Computed values

At the BLYP level, BiPO4 (Cmcm) shows a computed smallest direct gap of 4.231 eV.